Relaxed structures from a DFT study of interstitial O near the interface of SiO2 on Si(001) (model 2)

They can include metastable forms and reference structures, such as a clean host or a free molecule. Learned potentials proposed many of the starting structures, and made any amorphous part.

A periodic cell (H6O85Si167, net moment 2 μB), relaxed in r2SCAN:
258
Lattice="12.1738 0 0 0 12.1738 0 0.0833 -0.0539 29.9199" pbc="T T T"
H 12.149 8.165 0.075
Si 9.093 6.937 0.235
Si 7.005 10.746 0.478
Si 4.096 5.229 0.644
O 7.912 8.012 0.58
Si 0.924 0.398 0.798
Si 10.034 3.027 1.054
O 8.519 5.694 1.105
O 3.836 6.774 1.061
Si 11.18 7.749 1.102
H 3.507 1.207 1.158
Si 4.895 1.736 1.205
Si 0.017 4.101 1.177
O 2.023 11.407 1.154
Si 10.892 11.639 1.244
Si 7.326 8.853 1.873
O 2.967 9.079 1.909
Si 6.143 0.032 2.183
Si 1.117 2.332 2.273
Si 8.719 4.578 2.269
Si 4.723 3.737 2.355
Si 3.535 7.627 2.41
Si 9.905 1.157 2.459
Si 12.052 6.046 2.464
Si 10.987 9.652 2.461
Si 2.502 10.551 2.456
Si 6.718 4.233 3.546
Si 5.602 7.976 3.486
Si 7.919 0.642 3.619
Si 9.019 9.167 3.61
Si 4.358 11.481 3.605
Si 2.946 2.985 3.665
Si 1.787 6.648 3.714
Si 10.284 5.422 3.842
Si 0.62 10.213 3.838
Si 11.636 1.805 3.856
Si 6.125 6.104 4.888
Si 3.668 1.144 4.967
Si 7.295 2.444 4.995
Si 9.633 7.327 5.033
Si 4.936 9.687 4.996
Si 8.481 10.974 5.005
Si 2.394 4.81 5.052
Si 0.033 12.099 5.123
Si 10.979 3.628 5.174
Si 1.216 8.41 5.164
Si 4.286 5.463 6.31
Si 1.886 0.553 6.412
Si 5.474 1.807 6.352
Si 9.101 3.015 6.425
Si 7.846 6.687 6.404
Si 11.486 7.872 6.434
Si 3.097 9.077 6.401
Si 6.695 10.345 6.401
Si 10.323 11.526 6.402
Si 0.619 4.252 6.496
Si 6.08 -0.009 7.742
Si 4.88 3.642 7.716
Si 3.674 7.253 7.745
Si 9.727 1.177 7.764
Si 1.252 2.381 7.778
Si 8.498 4.858 7.762
Si 12.142 6.076 7.817
Si 7.27 8.515 7.765
Si 10.928 9.713 7.78
Si 2.471 10.902 7.769
Si 7.91 0.571 9.114
Si 11.577 1.767 9.117
Si 3.066 3.027 9.12
Si 6.68 4.238 9.126
Si 1.823 6.708 9.126
Si 5.452 7.907 9.135
Si 9.095 9.11 9.13
Si 0.613 10.321 9.116
Si 4.279 11.559 9.124
Si 10.309 5.453 9.154
Si 3.661 1.192 10.496
Si 7.282 2.38 10.467
Si 10.941 3.59 10.462
Si 2.438 4.864 10.457
Si 6.095 6.088 10.476
Si 9.72 7.306 10.494
Si 1.217 8.524 10.513
Si 4.857 9.742 10.498
Si 8.515 10.935 10.496
Si 12.187 12.122 10.511
Si 9.11 2.955 11.815
Si 0.593 4.245 11.789
Si 4.263 5.479 11.819
Si 6.683 10.362 11.848
Si 1.851 0.561 11.877
Si 5.478 1.785 11.873
Si 7.898 6.724 11.857
Si 11.534 7.936 11.86
Si 3.03 9.182 11.878
Si 10.357 11.496 11.873
Si 1.242 2.436 13.141
Si 8.496 4.818 13.095
Si 12.117 6.064 13.132
Si 9.707 1.13 13.211
Si 4.896 3.655 13.175
Si 3.682 7.327 13.151
Si 7.343 8.594 13.227
Si 10.971 9.718 13.331
Si 6.024 12.121 13.27
Si 2.42 10.944 13.359
Si 1.788 6.736 14.386
Si 11.593 1.791 14.456
Si 3.07 3.04 14.505
Si 6.728 4.265 14.532
Si 10.264 5.424 14.469
Si 5.505 7.964 14.521
Si 7.866 0.512 14.598
Si 9.126 9.166 14.712
Si 0.589 10.351 14.776
Si 4.258 11.504 14.762
Si 2.541 4.983 15.7
Si 7.392 2.437 15.846
Si 10.969 3.598 15.78
Si 6.345 6.202 15.821
Si 9.397 7.111 15.876
Si 12.138 0.146 16.033
Si 3.653 1.289 15.971
Si 1.153 8.35 15.976
Si 4.852 9.574 16.132
Si 8.476 10.985 16.166
O 7.862 6.647 16.431
Si 0.604 4.481 16.966
Si 4.215 6.038 17.039
Si 11.48 7.293 17.134
Si 5.559 1.992 17.204
Si 9.34 2.602 17.184
Si 10.088 0.271 17.264
Si 3.199 8.227 17.308
Si 1.783 0.917 17.363
O 12.115 5.856 17.598
Si 6.742 9.966 17.557
O 5.329 3.349 18.069
H 2.164 11.953 18.236
O 6.002 0.848 18.254
Si 1.46 3.009 18.545
O 11.334 8.108 18.518
O 9.114 3.389 18.622
Si 4.283 4.408 18.711
O 2.97 8.523 18.905
O 2.908 3.601 19.028
Si 6.004 11.612 19.038
O 9.889 10.163 19.203
O 8.839 7.835 19.401
Si 7.288 8.391 19.353
Si 10.468 11.657 19.43
O 6.239 7.141 19.465
Si 10.242 8.64 19.567
O 4.514 11.368 19.628
O 0.496 2.966 19.839
O 12.045 11.698 19.848
O 4.89 4.951 20.101
Si 8.886 3.227 20.231
O 7.053 11.708 20.268
O 7.873 1.995 20.474
Si 2.922 8.328 20.524
H 7.083 9.206 20.57
O 9.626 0.083 20.675
Si 5.393 6.388 20.656
O 2.312 0.037 20.791
O 10.302 2.875 20.916
O 8.243 4.528 20.939
Si 8.096 0.495 21.041
O 4.074 7.277 20.987
O 1.431 7.883 20.962
O 10.974 8.631 20.99
Si 3.638 11.282 20.989
Si 11.874 2.754 21.23
O 3.217 9.745 21.217
Si 0.738 12.101 21.177
O 0.144 1.302 21.775
Si 12.191 7.885 21.764
O 6.36 6.058 21.91
O 11.699 6.353 21.868
O 4.536 11.747 22.233
Si 7.381 4.844 22.301
O 0.636 10.949 22.271
O 12.233 3.83 22.353
H 7.902 0.399 22.485
O 6.586 3.496 22.736
Si 12.023 5.277 23.023
O 0.12 8.626 23.204
O 8.356 5.243 23.522
Si 12.205 10.209 23.564
O 4.922 1.673 23.668
O 1.236 5.744 23.685
Si 4.574 0.102 23.765
O 10.691 10.745 23.757
Si 6.087 2.709 24.069
O 10.887 5.317 24.156
O 3.114 11.989 24.412
O 9.556 3.19 24.724
Si 9.442 4.815 24.651
O 8.162 10.699 24.678
O 5.718 11.597 24.651
O 7.312 1.901 24.776
O 6.038 9.047 24.829
O 5.855 6.346 24.928
O 0.948 10.537 24.859
Si 9.683 11.1 24.98
O 5.452 3.775 25.083
O 3.354 5.426 25.066
O 9.648 0.551 25.175
Si 1.758 5.424 25.17
O 7.995 7.943 25.284
Si 6.674 10.446 25.259
Si 8.814 1.924 25.396
Si 4.881 5.226 25.51
Si 2.392 10.994 25.465
O 1.192 3.94 25.553
Si 6.402 7.671 25.775
O 3.312 9.718 25.783
O 9.13 5.409 26.121
O 1.208 6.582 26.165
O 10.288 10.219 26.199
O 4.989 7.918 26.738
O 0.495 1.569 26.801
O 2.954 2.333 26.769
Si 1.45 2.904 26.774
O 6.717 10.588 26.915
O 2.158 11.727 26.886
O 8.731 2.193 26.99
H 3.731 2.77 27.137
O 4.859 5.181 27.131
Si 3.838 8.928 27.113
O 7.169 7.013 27.169
Si 8.273 5.897 27.408
Si 1.133 7.449 27.528
O 12.074 8.549 27.472
Si 11.138 9.894 27.52
Si 0.92 0.234 27.648
O 2.523 8.232 27.788
O 11.99 11.243 27.834
O 7.428 4.591 27.943
O 5.398 2.906 28.101
O 1.086 3.755 28.092
O 5.451 0.268 28.247
Si 5.838 4.482 28.182
O 4.444 10.004 28.207
Si 5.823 10.847 28.255
O 9.301 0.152 28.491
Si 8.839 1.708 28.503
O 9.27 6.418 28.607
O 0.96 6.336 28.73
O 10.029 9.778 28.735
Si 5.827 1.639 29.013
O 1.27 0.737 29.163
O 7.424 1.749 29.284
Si 1.309 4.827 29.252
O 9.825 2.653 29.38
Si 9.393 11.073 29.542
O 5.505 5.097 29.643
O 2.872 4.7 29.733

A periodic cell (H6O85Si167, charge -2), relaxed in r2SCAN:
258
Lattice="12.1738 0 0 0 12.1738 0 0.0833 -0.0539 29.9199" pbc="T T T"
H 12.15 8.189 0.069
Si 9.063 6.947 0.203
Si 6.976 10.775 0.441
Si 4.095 5.279 0.624
O 7.9 8.036 0.561
Si 0.917 0.403 0.778
O 3.855 6.823 1.047
Si 9.991 3.034 1.06
O 8.507 5.727 1.121
Si 11.163 7.761 1.073
O 2.034 11.434 1.145
H 3.54 1.259 1.238
Si 12.157 4.094 1.183
Si 10.887 11.64 1.227
Si 4.928 1.796 1.287
Si 7.319 8.888 1.852
O 2.976 9.108 1.906
Si 6.165 0.046 2.194
Si 1.113 2.34 2.264
Si 8.706 4.605 2.277
Si 4.716 3.813 2.374
Si 12.039 6.061 2.446
Si 3.54 7.654 2.406
Si 2.511 10.58 2.45
Si 9.907 1.161 2.455
Si 10.992 9.662 2.451
Si 5.605 8.004 3.471
Si 7.928 0.655 3.628
Si 6.714 4.271 3.563
Si 9.02 9.184 3.584
Si 4.365 11.505 3.598
Si 2.936 3.021 3.66
Si 1.786 6.67 3.688
Si 11.637 1.811 3.85
Si 10.283 5.443 3.837
Si 0.63 10.227 3.819
Si 6.124 6.141 4.896
Si 3.67 1.172 4.953
Si 7.3 2.465 4.992
Si 2.38 4.84 5.048
Si 9.632 7.352 5.027
Si 4.939 9.71 4.991
Si 8.493 10.984 5.001
Si 0.04 12.11 5.115
Si 10.979 3.641 5.162
Si 1.218 8.428 5.152
Si 5.476 1.824 6.344
Si 4.285 5.482 6.301
Si 1.891 0.565 6.401
Si 9.107 3.03 6.421
Si 7.855 6.708 6.399
Si 11.496 7.887 6.419
Si 3.104 9.089 6.386
Si 6.701 10.356 6.388
Si 10.331 11.535 6.393
Si 0.616 4.268 6.491
Si 6.09 0.005 7.729
Si 4.879 3.659 7.708
Si 3.675 7.271 7.74
Si 9.735 1.188 7.755
Si 1.253 2.394 7.768
Si 8.499 4.874 7.757
Si 12.136 6.091 7.812
Si 7.278 8.534 7.763
Si 10.937 9.727 7.773
Si 2.482 10.918 7.757
Si 7.916 0.58 9.104
Si 11.584 1.773 9.112
Si 3.069 3.034 9.112
Si 6.687 4.247 9.118
Si 1.829 6.714 9.117
Si 5.463 7.915 9.127
Si 9.107 9.12 9.12
Si 0.623 10.33 9.104
Si 4.289 11.565 9.113
Si 10.316 5.461 9.151
Si 3.67 1.198 10.487
Si 7.289 2.386 10.461
Si 10.944 3.596 10.458
Si 2.441 4.872 10.452
Si 6.099 6.097 10.471
Si 9.725 7.317 10.488
Si 1.226 8.535 10.503
Si 4.868 9.753 10.488
Si 8.525 10.944 10.488
Si 12.197 12.129 10.505
Si 9.119 2.956 11.809
Si 0.602 4.245 11.785
Si 4.274 5.479 11.812
Si 6.694 10.365 11.841
Si 1.862 0.561 11.871
Si 5.486 1.786 11.864
Si 7.91 6.727 11.851
Si 11.546 7.938 11.851
Si 3.044 9.183 11.867
Si 10.365 11.499 11.866
Si 1.251 2.435 13.136
Si 8.504 4.82 13.09
Si 12.127 6.067 13.126
Si 3.69 7.331 13.14
Si 9.715 1.13 13.207
Si 4.903 3.654 13.171
Si 7.351 8.598 13.22
Si 10.982 9.719 13.323
Si 6.034 12.123 13.265
Si 2.433 10.943 13.353
Si 11.604 1.783 14.448
Si 1.805 6.731 14.379
Si 3.083 3.034 14.498
Si 6.742 4.261 14.523
Si 10.278 5.421 14.462
Si 5.517 7.959 14.512
Si 7.875 0.508 14.594
Si 9.137 9.163 14.705
Si 0.601 10.345 14.771
Si 4.268 11.5 14.76
Si 2.545 4.975 15.694
Si 7.403 2.435 15.843
Si 10.981 3.591 15.77
Si 6.354 6.197 15.809
Si 9.408 7.107 15.869
Si 12.146 0.141 16.029
Si 3.661 1.286 15.969
Si 1.167 8.342 15.971
Si 4.866 9.565 16.127
Si 8.487 10.979 16.162
O 7.873 6.643 16.424
Si 0.616 4.469 16.959
Si 4.23 6.028 17.027
Si 11.494 7.284 17.125
Si 5.571 1.983 17.196
Si 9.357 2.6 17.174
Si 10.094 0.269 17.261
Si 3.215 8.215 17.305
Si 1.79 0.907 17.361
O 12.123 5.844 17.59
Si 6.758 9.949 17.552
O 5.347 3.338 18.069
O 6.017 0.833 18.238
H 2.174 11.936 18.223
Si 1.469 3.001 18.541
O 11.355 8.09 18.516
O 9.154 3.394 18.613
Si 4.296 4.401 18.698
O 2.99 8.501 18.903
O 2.922 3.591 19.009
Si 6.019 11.598 19.027
O 9.934 10.157 19.187
O 8.863 7.839 19.408
Si 7.308 8.382 19.362
Si 10.487 11.66 19.427
O 6.274 7.121 19.486
Si 10.272 8.635 19.566
O 4.528 11.346 19.602
O 0.525 2.976 19.85
O 12.067 11.729 19.826
O 4.893 4.943 20.091
Si 8.918 3.207 20.218
O 7.076 11.693 20.248
O 7.91 1.968 20.426
Si 2.947 8.32 20.527
H 7.099 9.203 20.572
O 9.642 0.056 20.682
Si 5.411 6.366 20.667
O 2.342 0.036 20.765
O 10.331 2.851 20.909
O 8.272 4.501 20.936
Si 8.11 0.479 21.036
O 4.101 7.269 20.989
O 1.458 7.861 20.959
O 11.007 8.625 20.985
Si 3.671 11.279 20.986
Si 11.902 2.75 21.239
O 3.23 9.743 21.201
Si 0.773 12.1 21.16
O 0.186 1.3 21.776
Si 12.221 7.879 21.768
O 6.366 5.994 21.916
O 11.712 6.351 21.874
O 0.665 10.926 22.225
O 4.583 11.753 22.196
Si 7.381 4.769 22.294
O 0.07 3.832 22.362
H 7.899 0.404 22.478
O 6.61 3.393 22.667
Si 12.022 5.278 23.039
O 0.157 8.627 23.2
O 8.331 5.17 23.538
Si 12.232 10.22 23.542
O 4.965 1.576 23.732
O 1.218 5.765 23.714
O 10.719 10.743 23.701
Si 4.733 -0.043 23.787
Si 6.1 2.662 24.045
O 10.859 5.312 24.142
O 3.262 11.82 24.43
O 5.927 11.436 24.517
O 8.195 10.604 24.555
O 9.614 3.132 24.699
Si 9.441 4.747 24.654
O 7.341 1.922 24.784
O 5.679 8.994 24.838
O 0.963 10.585 24.824
Si 9.666 11.042 24.916
O 5.496 3.833 24.954
O 3.383 5.437 25.003
O 5.859 6.449 24.966
O 9.645 0.497 25.148
Si 1.798 5.45 25.183
Si 6.767 10.142 25.335
Si 8.842 1.877 25.381
Si 4.922 5.262 25.458
Si 2.418 10.942 25.478
O 1.201 3.98 25.584
O 3.128 9.578 25.914
Si 6.235 7.789 25.959
O 9.118 5.348 26.117
O 7.533 8.811 26.138
O 10.326 10.196 26.14
O 1.288 6.613 26.193
O 2.978 2.348 26.709
O 0.503 1.577 26.778
Si 1.474 2.902 26.767
O 6.512 10.924 26.881
O 2.178 11.762 26.854
O 8.791 2.183 26.968
O 4.868 7.857 26.965
H 3.745 2.745 27.141
O 4.835 5.091 27.07
O 7.009 6.729 27.128
Si 3.729 8.906 27.266
Si 8.219 5.789 27.407
O 12.033 8.521 27.457
Si 11.126 9.889 27.487
Si 0.924 0.231 27.617
Si 1.091 7.434 27.576
O 12.011 11.223 27.796
O 7.445 4.445 27.992
O 2.439 8.213 28.001
O 1.13 3.702 28.123
O 5.33 2.913 28.151
Si 5.83 4.477 28.157
Si 5.694 10.941 28.242
O 4.349 10.033 28.282
O 9.352 0.166 28.487
O 5.174 0.305 28.453
Si 8.819 1.695 28.48
O 9.21 6.387 28.588
O 0.838 6.275 28.718
O 10.027 9.791 28.711
O 1.257 0.733 29.14
Si 5.762 1.663 29.073
O 7.376 1.647 29.199
Si 1.277 4.802 29.265
O 9.74 2.673 29.397
Si 9.382 11.075 29.523
O 5.48 5.146 29.596
O 2.837 4.756 29.765

A periodic cell (H6O85Si167), relaxed in r2SCAN:
258
Lattice="12.1738 0 0 0 12.1738 0 0.0833 -0.0539 29.9199" pbc="T T T"
H 12.029 8.153 0.072
Si 9.043 7.034 0.448
Si 7.034 10.796 0.555
Si 4.094 5.278 0.691
Si 0.937 0.431 0.822
O 7.779 7.957 0.854
O 8.576 5.609 1.044
H 3.545 1.264 1.095
Si 10.061 3.034 1.089
O 3.852 6.828 1.086
Si 4.926 1.801 1.223
Si 0.021 4.129 1.225
Si 11.162 7.794 1.209
O 2.046 11.449 1.163
Si 10.915 11.669 1.269
O 2.969 9.122 1.912
Si 7.273 8.944 2.062
Si 6.149 0.094 2.224
Si 1.132 2.361 2.299
Si 8.735 4.575 2.298
Si 4.731 3.785 2.389
Si 3.531 7.676 2.442
Si 9.922 1.176 2.484
Si 12.061 6.072 2.513
Si 11 9.713 2.522
Si 2.513 10.593 2.476
Si 7.934 0.685 3.65
Si 6.728 4.28 3.571
Si 5.56 8.041 3.564
Si 4.357 11.521 3.627
Si 2.953 3.019 3.691
Si 1.802 6.687 3.737
Si 9.037 9.239 3.681
Si 11.648 1.833 3.88
Si 10.28 5.457 3.867
Si 0.647 10.26 3.867
Si 6.126 6.144 4.917
Si 3.675 1.18 4.988
Si 7.303 2.486 5.017
Si 2.395 4.845 5.072
Si 9.636 7.364 5.065
Si 4.917 9.748 5.055
Si 8.492 11.034 5.06
Si 10.978 3.656 5.191
Si 1.218 8.447 5.188
Si 0.049 12.137 5.153
Si 4.293 5.483 6.325
Si 1.898 0.578 6.436
Si 5.484 1.831 6.368
Si 9.111 3.036 6.446
Si 7.855 6.71 6.42
Si 11.5 7.894 6.447
Si 3.091 9.107 6.43
Si 6.7 10.373 6.426
Si 10.341 11.562 6.43
Si 0.625 4.272 6.508
Si 4.883 3.661 7.73
Si 6.092 0.016 7.757
Si 9.74 1.202 7.788
Si 1.256 2.404 7.793
Si 8.5 4.876 7.777
Si 12.142 6.092 7.828
Si 3.676 7.274 7.755
Si 7.275 8.534 7.777
Si 10.936 9.734 7.79
Si 2.475 10.93 7.792
Si 7.921 0.578 9.124
Si 11.589 1.777 9.135
Si 3.074 3.034 9.13
Si 6.689 4.244 9.135
Si 1.833 6.711 9.128
Si 5.463 7.91 9.136
Si 9.107 9.113 9.126
Si 0.617 10.33 9.124
Si 4.293 11.565 9.13
Si 10.321 5.455 9.162
Si 3.674 1.193 10.496
Si 7.291 2.382 10.471
Si 10.947 3.594 10.475
Si 2.442 4.87 10.462
Si 6.093 6.091 10.479
Si 9.724 7.309 10.489
Si 1.225 8.529 10.508
Si 4.87 9.744 10.492
Si 8.524 10.931 10.492
Si 12.192 12.124 10.519
Si 9.12 2.945 11.816
Si 0.608 4.237 11.792
Si 4.27 5.47 11.822
Si 7.909 6.714 11.845
Si 11.544 7.923 11.846
Si 6.697 10.343 11.841
Si 1.868 0.54 11.868
Si 5.49 1.774 11.866
Si 3.047 9.169 11.864
Si 10.36 11.478 11.868
Si 1.267 2.415 13.12
Si 8.496 4.81 13.083
Si 12.122 6.059 13.124
Si 3.681 7.321 13.144
Si 9.706 1.106 13.2
Si 4.907 3.638 13.168
Si 7.35 8.573 13.217
Si 10.976 9.694 13.319
Si 2.433 10.918 13.345
Si 6.033 12.1 13.252
Si 11.618 1.742 14.403
Si 10.269 5.408 14.447
Si 1.792 6.724 14.38
Si 3.095 3.002 14.49
Si 6.741 4.245 14.518
Si 5.518 7.928 14.506
Si 7.863 0.481 14.587
Si 9.135 9.126 14.7
Si 4.272 11.473 14.738
Si 0.603 10.3 14.753
Si 10.988 3.553 15.695
Si 2.55 4.952 15.656
Si 7.392 2.413 15.828
Si 6.346 6.17 15.815
Si 9.397 7.076 15.875
Si 12.163 0.095 15.977
Si 3.682 1.248 15.958
Si 1.139 8.316 15.995
Si 4.854 9.539 16.098
Si 8.482 10.941 16.141
O 7.862 6.621 16.437
Si 0.619 4.416 16.877
Si 4.208 5.997 17.017
Si 9.393 2.518 17.076
Si 10.119 0.211 17.199
Si 5.577 1.959 17.204
Si 11.472 7.213 17.152
Si 1.802 0.839 17.316
Si 3.209 8.2 17.277
O 12.127 5.769 17.547
Si 6.732 9.925 17.529
O 5.284 3.286 18.102
O 6.087 0.824 18.244
H 2.17 11.879 18.201
Si 1.425 2.925 18.442
O 9.248 3.267 18.54
O 11.301 7.881 18.616
Si 4.21 4.355 18.679
O 3.028 8.547 18.878
O 2.834 3.548 19.008
Si 6.033 11.581 19.008
O 9.998 10.087 19.058
Si 7.22 8.36 19.344
O 6.204 7.072 19.43
Si 10.54 11.584 19.351
O 8.78 7.853 19.483
Si 10.227 8.583 19.569
O 4.534 11.419 19.614
O 0.363 2.851 19.67
O 12.106 11.631 19.82
Si 8.892 3.134 20.105
O 4.761 4.925 20.087
O 7.09 11.602 20.247
O 7.965 1.85 20.389
Si 2.943 8.367 20.486
O 7.987 4.383 20.589
Si 5.324 6.346 20.605
H 6.921 9.146 20.562
O 9.695 12.113 20.635
O 2.329 0.069 20.806
O 1.434 7.975 20.907
Si 8.17 0.368 20.987
O 10.261 2.99 20.972
O 4.06 7.291 20.989
O 10.942 8.664 21.009
Si 3.66 11.313 20.966
Si 11.857 2.754 21.123
O 3.255 9.773 21.198
Si 0.747 12.106 21.153
O 0.093 1.303 21.707
Si 12.207 7.932 21.716
O 11.786 6.378 21.788
O 6.289 5.942 21.855
Si 7.294 4.674 22.029
O 0.238 3.854 22.153
O 4.564 11.757 22.221
O 0.66 10.996 22.298
H 7.984 0.307 22.439
O 6.563 3.362 22.658
Si 12.143 5.26 22.881
O 8.523 5.008 23.01
O 0.147 8.636 23.179
Si 12.238 10.212 23.563
O 1.27 5.755 23.678
Si 4.603 0.021 23.772
O 4.969 1.585 23.782
O 10.722 10.736 23.789
O 10.96 5.189 23.968
Si 6.138 2.647 24.055
Si 9.493 4.641 24.227
O 3.143 11.926 24.417
O 9.64 3.079 24.6
O 5.711 11.394 24.617
O 7.371 1.87 24.784
O 8.213 10.668 24.756
O 0.974 10.5 24.877
O 5.553 3.778 25.035
O 3.33 5.29 25.047
O 5.741 6.379 24.99
O 6.377 8.892 25.004
Si 9.74 11.083 25.027
Si 1.734 5.423 25.181
O 9.694 0.518 25.254
Si 8.874 1.905 25.406
O 8.697 5.503 25.374
Si 6.745 10.419 25.361
Si 4.845 5.135 25.501
Si 2.398 10.984 25.491
O 1.089 3.985 25.601
Si 6.109 7.626 25.948
O 3.333 9.718 25.867
O 1.303 6.638 26.172
O 10.301 10.156 26.223
O 9.548 5.695 26.563
O 2.965 2.432 26.654
O 0.499 1.576 26.808
Si 1.433 2.926 26.786
O 7.393 7.332 26.889
O 4.858 7.913 26.933
O 2.167 11.751 26.892
O 8.812 2.269 26.983
O 6.693 10.6 26.989
O 4.838 5.182 27.118
H 3.688 2.744 27.209
Si 3.743 9.014 27.277
Si 8.313 6.184 27.543
O 12.031 8.52 27.497
Si 1.104 7.448 27.568
Si 11.135 9.886 27.57
Si 0.919 0.243 27.666
O 12.006 11.233 27.823
O 7.388 4.9 27.917
O 2.434 8.319 27.918
O 5.502 2.965 28.095
O 1.141 3.72 28.148
Si 5.836 4.556 28.204
O 5.498 0.331 28.282
O 4.431 10.077 28.304
Si 5.837 10.904 28.363
O 9.325 0.187 28.484
Si 8.91 1.756 28.505
O 0.93 6.307 28.722
O 9.147 6.797 28.765
O 10.019 9.819 28.77
Si 5.896 1.705 29.05
O 1.274 0.749 29.169
O 7.494 1.825 29.277
Si 1.308 4.819 29.299
O 9.891 2.689 29.392
O 5.484 5.164 29.648
Si 9.41 11.131 29.58
O 2.877 4.75 29.764
